Simulation summary

compound; symmetry; method; result
C12H18O4; P-1; r2SCAN+rVV10; "average Bader volume of C 7.5 Å3; average Bader volume of H 6.3 Å3; average Bader volume of O 16.2 Å3"
Y6In2BO; Fm-3m; r2SCAN; "average Bader volume of Y 18.1 Å3; average Bader volume of In 46.3 Å3; average Bader volume of B 22.4 Å3; average Bader volume of O 13.9 Å3"
CaTiF5; P21/c; r2SCAN+U; "average Bader volume of Ca 11.8 Å3; average Bader volume of Ti 8.2 Å3; average Bader volume of F 16.4 Å3"
NaBi(CO₃)₂; Pmc2₁; r2SCAN; "average Bader volume of Na 8.0 Å3; average Bader volume of Bi 16.9 Å3; average Bader volume of C 3.3 Å3; average Bader volume of O 14.4 Å3"
Sc₈Ge₃PS₄; R3̄m; r2SCAN; "average Bader volume of Sc 11.0 Å3; average Bader volume of Ge 28.9 Å3; average Bader volume of P 27.7 Å3; average Bader volume of S 26.2 Å3"
Ba₈Bi₅As; I4̄; r2SCAN+rVV10; "average Bader volume of Ba 30.9 Å3; average Bader volume of Bi 56.2 Å3; average Bader volume of As 47.2 Å3"
HgAs₂; P3̄m1; r2SCAN+rVV10; "average Bader volume of Hg 33.0 Å3; average Bader volume of As 23.8 Å3"
ordered Ta₀.₅Nb₀.₅Rh; P4/mmm; r2SCAN; "average Bader volume of Ta 14.0 Å3; average Bader volume of Nb 13.4 Å3; average Bader volume of Rh 17.5 Å3"
Cs₂Te₅; Cmcm; r2SCAN+rVV10; "average Bader volume of Cs 39.1 Å3; average Bader volume of Te 42.8 Å3"
CaCu2In4; Pnma; r2SCAN; "average Bader volume of Ca 14.2 Å3; average Bader volume of Cu 18.0 Å3; average Bader volume of In 24.2 Å3"
BiO2; I41/amd; r2SCAN; "average Bader volume of Bi 17.0 Å3; average Bader volume of O 17.8 Å3"
CrV₂Te₂Se₄; Pc; r2SCAN+rVV10; "average Bader volume of Cr 11.9 Å3; average Bader volume of V 10.1 Å3; average Bader volume of Te 30.4 Å3; average Bader volume of Se 26.7 Å3"